DFT results

| crystal | system | theory | remark | result |
|---|---|---|---|---|
| O vacancy with added 2 H near the interface of SiO2 on Si(001) (model 3) | depth in a-SiO2 = 0.4 Å, relative to interface 1 | HSE06 | one site in one model; one charge is only metastable; this method missed its lab check | defect level (+2/0) above EV of silicon -0.53 eV |
| interstitial H near the interface of HfO2/SiO2 on Si(110) | 3.4 Å deep in the Si from interface 1, upper Si(110) surface facing SiO2, bonds to 2 Si at charge +1 vs. 1 Si at charge -1 | HSE06 | one site in one model; a metastable level; its depth differs with its charge; this method missed its lab check | defect level (0/-1) above EV of silicon 0.82 eV; Ec − E(0/-1), Si 0.31 eV; (0/-1) charge transition level above the a-SiO2 VBM 4.37 eV; trap level (0/-1) below EC of a-SiO2 3.11 eV; (0/-1) charge transition level above the a-HfO2 VBM 3.68 eV; trap level (0/-1) below EC of a-HfO2 1.87 eV |